Compound & Symmetry & Theory & V/N [Å3/atom] \\
\hline
monoclinic AlSrO$_2$F & Cc & r2SCAN & 16 \\
rhombohedral Al$_4$LaSi$_3$ & R-3m & PBEsol & 20 \\
orthorhombic GaScTe$_2$Se & Pnma & r²SCAN+rVV10 & 31 \\
In4Bi3Sb & P4mm & r²SCAN+rVV10 & 30 \\
MoMn & Fd-3m & r2SCAN & 14 \\
monoclinic TiGaBiS$_5$ & P2$_1$/m & r²SCAN+rVV10 & 22 \\
triclinic Mo$_{19}$O$_{48}$ & P1 & r²SCAN+U & 18 \\
orthorhombic Au$_2$Mn$_2$Te & Cmcm & r²SCAN+rVV10 & 22 \\